SrLaSb$_2$As$_2$ (space group Amm2, orthorhombic); MACE-MPA-0 (machine-learned potential) (remark: without LO-TO splitting); highest phonon wavenumber at q = 0 (without LO–TO splitting) 135 1/cm
ZrBa$_6$Te$_3$Se$_5$ (space group Fmm2, orthorhombic); LDA (remark: doubtful: it includes the strain energy of another functional's geometry); ΔE$_f$ -1.7 eV per atom
Ru2Rh (space group I4/mmm); r²SCAN; cell volume per atom 14 Å^3/atom
AuCs$_2$As (space group Cmcm, orthorhombic), -1.5% biaxial strain in the (001) plane; AM05; strain energy E$_s$ 1.724 meV per atom; ⟨σ$_∥$⟩ (tension positive) -0.495 GPa
Cs$_5$H$_3$F$_2$ (space group C2/m, monoclinic), -1.2% biaxial strain in the (001) plane; r²SCAN; static dielectric constant κ 8
GaB$_2$NAs$_2$ (space group P3m1, trigonal), at 1.5 GPa; HSE06; change in cell volume -0.972 %
SnPb3S3Se (space group R3m); PET-MAD-S 1.6 (machine-learned potential); ΔE$_f$ -0.6 eV per atom
NbZrSiC (space group P$\bar{6}$m2, hexagonal); r2SCAN-L; DOS near E$_F$ (about ±0.2 eV) 0.466 states/eV per atom
Ga$_2$In$_2$AsP$_2$Sb (space group P2, monoclinic), -1% biaxial strain in the (100) plane; LDA; strain energy E$_s$ 1.555 meV per atom; ⟨σ$_∥$⟩ (tension positive) -0.974 GPa
Ge$_6$SiO$_8$ (space group F$\bar{4}$3m, cubic); r²SCAN; calculated density 4.078 g/cm3; average nearest-neighbor distance 1.820 angstrom; cell length a 9.879 angstrom; mean distance between the germanium site and the 2 closest atoms 1.909 angstrom
Al$_2$In$_3$As$_5$ (space group R3m, rhombohedral), +4.5% uniaxial strain along [0001], other dimensions held; r²SCAN (remark: without LO-TO splitting); highest phonon wavenumber at q = 0 (without LO–TO splitting) 340 1/cm
CdNaKTe$_2$ (space group I$\bar{4}$m2, tetragonal); GGA-PBEsol; bulk elastic modulus 19 GPa
AlInNi$_2$Pt$_2$Ti$_2$ (space group P$\bar{4}$m2, tetragonal); r²SCAN; cell volume per atom 15 Å^3/atom
platinum diarsenide (PtAs$_2$) (space group C2/c, monoclinic); PET-OMAD-S (machine-learned potential); Hill shear modulus 47.61 GPa; E$_{Hill}$ 122.7 GPa; Poisson's ratio ν$_H$ in the Hill approximation 0.288; polycrystalline longitudinal elastic wave velocity v$_l$ 4.087 km s⁻¹; v$_t$ (polycrystal) 2.229 km s⁻¹; Debye temperature (elastic) 273.0 K; vs measured: PtAs2 (Pa-3): Debye temperature 325 K (approximate)
GeSiC (space group P3m1), at 1.5 GPa; r²SCAN; DOS near E$_F$ (about ±0.2 eV) 0.175 states/eV per atom; intraband plasma frequency ω$_p$ (isotropic average) 4.162 eV; intraband plasma frequency ω$_p$ (E ∥ ab) 4.418 eV; ħω_p,c 3.596 eV; direction-averaged ρλ 21.75 10⁻¹⁶ Ω m²; basal-plane resistivity scaling figure of merit (ρ$_{0λ}$) 20.11 10⁻¹⁶ Ω m²
Zn$_2$HgBeS$_4$ (space group R3m, rhombohedral); HSE06; computed E$_{gap}$ 2.1 eV
Ni$_2$LuCaAs$_2$ (space group P$\bar{3}$m1, trigonal); r²SCAN; DOS near E$_F$ (about ±0.2 eV) 0.407 states/eV per atom; intraband plasma frequency ω$_p$ (isotropic average) 3.625 eV; intraband plasma frequency ω$_p$ (E ∥ ab) 4.428 eV; ħω_p,c 0.460 eV; direction-averaged ρλ 23.48 10⁻¹⁶ Ω m²; basal-plane resistivity scaling figure of merit (ρ$_{0λ}$) 15.73 10⁻¹⁶ Ω m²
ReK$_2$RbO$_4$ (space group I$\bar{4}$, tetragonal); HSE06+BSE; lowest direct exciton binding energy 2.699 eV
magnesium orthosilicate (Mg$_2$SiO$_4$) (space group P$\bar{3}$m1, trigonal), +1.5% biaxial strain in the (0001) plane; GW (G0W0 from r2SCAN); computed minimum direct energy gap 7.687 eV; vs measured: unstrained Mg2SiO4 (forsterite, Pnma): band gap 8.8 eV (298 K, approximate value)
SbSO (space group I4/mmm, tetragonal); HSE06 (remark: doubtful); computed E$_{gap}$ 0.4 eV
SnAuBa (space group P6$_3$/mmc, hexagonal); WC (remark: doubtful: it relaxed to a cell whose proportions differ from the given one's by over 8%); softest optical mode frequency at q = 0 (negative if unstable) 37.46 1/cm
Cd$_2$Ge$_2$BiAs$_3$ (space group C2, monoclinic); GGA-PBEsol; cell volume per atom 27 Å^3/atom
magnesium tantalate (MgTa$_2$O$_6$) (space group C2/m, monoclinic); GGA-PBEsol; Hill shear modulus 48.28 GPa; E$_{Hill}$ 127.4 GPa; Poisson's ratio ν$_H$ in the Hill approximation 0.319; polycrystalline longitudinal elastic wave velocity v$_l$ 5.016 km s⁻¹; v$_t$ (polycrystal) 2.587 km s⁻¹
AuRbKBr$_3$Cl (space group Pm, monoclinic); r²SCAN; ΔE$_f$ -1.4 eV per atom